Simulation summary

## SrMn2SbAs in I4mm, tetragonal
r2SCAN meta-GGA results
net magnetic moment μ: 0.00 μB per atom

## Lu4FeI4 in Ibam, orthorhombic
r2SCAN+rVV10 results
net magnetic moment μ: 0.00 μB per atom

## MnCrS2Cl in Pnma, orthorhombic
r2SCAN meta-GGA results
net magnetic moment μ: 0.40 μB per atom

## Mg3AlN3 in P2/m
r2SCAN meta-GGA results
net magnetic moment μ: 0.00 μB per atom

## Li5CuO4 in C2/m, monoclinic
r2SCAN meta-GGA results
net magnetic moment μ: 0.00 μB per atom

## BaPtSi3 in I4mm
GGA-PBE results
net magnetic moment μ: 0.00 μB per atom

## LiPrPtSn in P63mc, hexagonal
r2SCAN meta-GGA results
remark: 4f moments left out
net magnetic moment μ: 0.00 μB per atom

## Ca3WO6 in R-3, rhombohedral
r2SCAN meta-GGA results
net magnetic moment μ: 0.00 μB per atom

## Li3LuBi2 in P-3m1, trigonal
HSE06 hybrid DFT results
net magnetic moment μ: 0.00 μB per atom

## KGd4N4F in I4/m, tetragonal
r2SCAN meta-GGA results
net magnetic moment μ: 2.80 μB per atom

## LaFe4Si3O12 in R-3, rhombohedral
r2SCAN+U results
net magnetic moment μ: 0.35 μB per atom

## LiCa3OsO6 in R-3c, rhombohedral
r2SCAN meta-GGA results
net magnetic moment μ: 0.00 μB per atom

## ordered CoSe0.5S1.5 in Pm, monoclinic
r2SCAN meta-GGA results
net magnetic moment μ: 0.33 μB per atom

## GdMgZn2 in Fm-3m
r2SCAN meta-GGA results
net magnetic moment μ: 0.00 μB per atom

## SrCaMn2O6 in Pmc21
r2SCAN+U results
net magnetic moment μ: 0.00 μB per atom

## Mn2VSi in Fm-3m, cubic
r2SCAN meta-GGA results
net magnetic moment μ: 0.25 μB per atom